DFT results

harmonic transition-state theory on optB88-vdW//rev-vdW-DF2 gives the reaction CF2O* → CFO* + F* on Cu(111) (remark: the same calculation in rev-vdW-DF2 missed its lab check on barriers) a lg(k_fwd/s⁻¹) at 200 °C of 6.7, a lg(k_fwd/s⁻¹) at 300 °C of 7.4, a lg(k_fwd/s⁻¹) at 400 °C of 7.9, a log10 kb (s⁻¹ per site, unit coverages) at 300 °C of 4.7 and a log10 of the probability of reaction per surface impingement from the gas at 300 °C of -5.7.